Task: estimate the PBEsol result for a neutral Hf vacancy in CaHfAs2 [#166] (in-plane biaxial strain of -0.5%, (0001) orientation (pseudocubic {111}), 28-atom simulation cell, elemental phases as reference).
Answer: formation energy 5.54 eV

Q: What does PBE+D3 give for a Si substitutional on P in CuAu-ordered Ga2PAs (25% Si-doped, under +1% (001) epitaxial strain)?
A: The calculated widest gap near the Fermi level is 0.364 eV and the calculated gap between filled and empty levels is 0.000 eV.
Measurements on undoped GaP0.5As0.5 (alloy, F-43m) find a band gap of 2.05 eV.

Task: estimate the PBEsol result for a (11-20) slab of PbSnSe2 [#166] (8.5 Å thin film).
Answer: ionization potential 4.57 eV

Task: estimate the PBEsol result for TaNbO5 [#10].
Answer: volume 17.2 Å³ per atom

Q: What does PBE give for a Ta substitutional on Nb in a sheet of NbWS4 (on 1 of 6 sublattice sites)?
A: The density of states within about 0.4 eV of the Fermi level is 0.425 states/eV per atom.

Task: estimate the r2SCAN result for a two-dimensional (2D) nanosheet of BiSbGa2Te6 [#6] (layer count 2) (remark: doubtful).
Answer: electron affinity 4.48 eV

Q: What does PBE give for TiCrN2 [#123]?
A: The density of states within about 0.4 eV of the Fermi level is 0.422 states/eV per atom, the spin polarisation near the Fermi level is 3.95 % and the largest spin moment on one atom is 2.141 μB.

Q: What does r2SCAN give for Ti4Ta2MoWSi8 [#38]?
A: The mean distance from W to its 12 nearest neighbours is 2.765 Å.

Q: What does PET-OMAD-S+D3(BJ) (machine-learned potential) give for CdZn4S5 [#160]?
A: The volume is 19.7 Å³ per atom.

Q: What does PBEsol give for CsCl-type LiPd [Pm-3m]?
A: The density of states within about 0.4 eV of the Fermi level is 0.331 states/eV per atom.

Task: estimate the PBE result for WTi3Si4 [#25].
Answer: density of states within about 0.4 eV of the Fermi level 0.575 states/eV per atom

Q: What does PBE+D3(BJ) give for Hf3ReS8 [#187] (remark: doubtful)?
A: The density of states within about 0.4 eV of the Fermi level is 0.282 states/eV per atom.

Q: What does MACE-MPA-0 (machine-learned potential) give for a neutral Mg vacancy (site 2 of 2) in Mg2GeSiN4 [#82] (40-atom cell, μi = μi(pure element))?
A: The formation energy is 5.63 eV.

Q: What does SCAN give for K4BiSbO5 [#38] (remark: doubtful: it includes the strain energy of another functional's geometry)?
A: The formation energy is -1.45 eV per atom.

Task: estimate the PBEsol result for a (111) slab of Cu3Ni [#221] (4.1 Å thin film) (remark: doubtful).
Answer: density of states within about 0.2 eV of the Fermi level 0.670 states/eV per atom

Q: What does PBE+D3(BJ) give for Al3GaB4N4As4 [P-6m2]?
A: The volume is 15.1 Å³ per atom.

Q: What does r2SCAN+rVV10 give for a two-dimensional (2D) nanosheet of SbAsO4 [#11] (1 ML)?
A: The ionization potential is 6.98 eV.

Task: estimate the r2SCAN+rVV10 result for In3NPAs [#156].
Answer: density of states within about 0.2 eV of the Fermi level 0.101 states/eV per atom

Task: estimate the PBEsol result for a (100) slab of HfTiO4 [#4] (14.6 Å thin film).
Answer: surface energy 1.45 J/m²

Task: estimate the PBEsol result for the (111) surface of L12 Fe3Pt [Pm-3m] (8.5 Å film).
Answer: work function 5.03 eV

Task: estimate the PBE result for In4GaAlAsP5 [#8].
Answer: mean electron effective mass 0.06 electron masses

Q: What does r2SCAN+rVV10 give for a sheet of InGaS2 [R3m] (3 layers) (remark: doubtful)?
A: The electron affinity is 5.18 eV.

Task: estimate the PBEsol result for a two-dimensional (2D) nanosheet of Ge2SSe [#11] (layer count 2).
Answer: electron affinity 3.69 eV

Task: estimate the LDA result for a neutral Li vacancy (site 1 of 2) in Li2FeNiO4 [I-4m2] (32-atom cell).
Answer: largest spin moment on one atom 2.183 μB

Q: What does MACE-MPA-0 (machine-learned potential) give for a P substitutional on Se in GeSb2SeTe3 [#160] ((0001) biaxial strain ε∥ = -1.5% (ordered-cell indexing), 1 of 4 sublattice sites) (remark: doubtful: it includes the strain energy of another functional's geometry)?
A: The substitution energy is 0.95 eV.

Task: estimate the MS2 result for VSn2S2Se4 [C2/m].
Answer: density of states within about 0.2 eV of the Fermi level 0.405 states/eV per atom, spin polarisation near the Fermi level 56.78 % and largest spin moment on one atom 1.423 μB

Q: What does r2SCANh give for a (001) slab of monoclinic InGaO3 (17.7 Å thin film)?
A: The calculated band gap is 1.88 eV.
In the lab, bulk InGaO3 (β-Ga2O3 type, C2/m) shows a band gap of 3.3 eV (approximate).

Task: estimate the TPSS result for a S substitutional on N in BC2N [#17] (dopant: S, 25%).
Answer: calculated widest gap near the Fermi level 0.234 eV and calculated gap between filled and empty levels 0.000 eV
Experiment gives undoped BC2N (phase not stated) a band gap of 2.0 eV.

Q: What does LDA (VWN) give for 2H-WTe2?
A: The calculated band gap is 0.77 eV.
As measured, WTe2 (1T') has a band gap of 0.06 eV (monolayer, film, epitaxial, approximate, spin-orbit gap, STS and ARPES).

Task: estimate the optB88-vdW result for the (100) surface of TiCrO4 [Cmmm] (9.6 Å film) (remark: doubtful: it includes the strain energy of another functional's geometry).
Answer: surface energy 1.20 J/m²

Task: estimate the PBEsol result for Ni2GaSb [#31].
Answer: density of states within about 0.2 eV of the Fermi level 0.317 states/eV per atom

Q: What does rev-vdW-DF2 give for a neutral Ge-on-Te antisite defect (next to 3 Sc) in Ge2Sc2Te5 [#164] (36-atom simulation cell)?
A: The mean outward shift of the defect site's first shell of neighbours is 0.102 Å and the largest shift of a host atom is 0.115 Å.